Calculated properties

Compound	Case	Functional	Remark	Result
amorphous InGaZnO4 of low density (5.53 g/cm³)	O atom (bonded to 2 Ga and 1 Zn at 1.86 to 1.96 Å), defect-free, quenched sample 4	r2SCAN with semicore states	such values missed their lab check; a learned potential made the glass	electric quadrupole coupling constant C_Q of the O-17 nucleus 5.59 MHz
hydroxylated α-cristobalite SiO$_2$(101) with 4.9 single silanols per nm²	reaction O-WCl4* + SiH4 → O-WHCl3* + SiH3Cl (ligand swap with a co-reactant; following O-H* + WCl5 → O-WCl4* + HCl; the grafted W is bonded to one O and one OH of the surface), lateral cell area of 1.63 nm²	rev-vdW-DF2//r2SCAN+rVV10	not checked against measurements	activation energy from the adsorbed state 0.84 eV; apparent activation energy (TS relative to the separated reactants) 0.56 eV; reverse reaction barrier relative to the adsorbed product state 0.60 eV; energetic span δE, max(E$_j$ − E$_i$) with state j after state i, desorption included 0.84 eV